Crystal, Symmetry, Method, Remark, Highest zone-center phonon [cm-1]
Ca3Ni2O5, Immm, GGA-PBEsol, doubtful; without LO-TO splitting, 679